Calculated properties

hexagonal AgCu5 (P-6m2, No. 187) by HSE06 → calculated band gap E_g 0.00 eV
tetragonal CuBO2 (I-42d, No. 122) by HSE06 → calculated band gap E_g 2.90 eV
orthorhombic Ca2SrSSe2 (Immm, No. 71) by HSE06 → calculated band gap E_g 3.04 eV
monoclinic YTeF (C2/m, No. 12) by HSE06 → calculated band gap E_g 1.11 eV
monoclinic HgTi2I2Br2 (C2/m, No. 12) by HSEsol → calculated band gap E_g 0.47 eV
NaIrS2 (R-3m) by LMBJ → calculated band gap E_g 1.90 eV
AgHg2InSe2S2 (Cm) by PBEsol+D3(BJ) → calculated band gap E_g 0.00 eV
Fe3AlGe2 (Cmmm) by r2SCAN+rVV10 → calculated band gap E_g 0.00 eV
rhombohedral RuLa2Ba (R3m, No. 160) by LDA → calculated band gap E_g 0.00 eV
cubic SiGe3C4 (P-43m, No. 215) by HSE06 → calculated band gap E_g 2.53 eV
monoclinic In3Zr6C2As (Cm, No. 8) by PBEsol → calculated band gap E_g 0.00 eV
orthorhombic beryllium silicon nitride, -0.8% equibiaxial strain in (001) by DD-RSH-CAM → calculated band gap E_g 7.58 eV